FeKMn2O6 [P-31m, trigonal]
functional: r2SCAN+U
shear modulus μ: 31 GPa
Young's modulus E: 79 GPa

Sc2Hf3Si3C [P63/mcm]
functional: r2SCAN
shear modulus μ: 104 GPa
Young's modulus E: 247 GPa

Ru4Si3Zn [P4/nbm, tetragonal]
functional: r2SCAN
shear modulus μ: 117 GPa
Young's modulus E: 305 GPa

La2N3NbO3Ti [Pm, monoclinic]
functional: r2SCAN
shear modulus μ: 92 GPa
Young's modulus E: 232 GPa

RhPTe [Pbca]
functional: r2SCAN
shear modulus μ: 86 GPa
Young's modulus E: 211 GPa

S3ScSn [C2/m, monoclinic]
functional: r2SCAN
shear modulus μ: 28 GPa
Young's modulus E: 68 GPa

Ag4Al8CaSi [P4mm, tetragonal]
functional: r2SCAN
shear modulus μ: 36 GPa
Young's modulus E: 94 GPa

GaHfMn6Sn5 [P-6m2, hexagonal]
functional: r2SCAN
shear modulus μ: 55 GPa
Young's modulus E: 130 GPa